hybrid DFT (HSE06) predicts that Li4NiN2 (Immm) (remark: not the ground state) has an elastic Debye temperature θD of 504.2 K.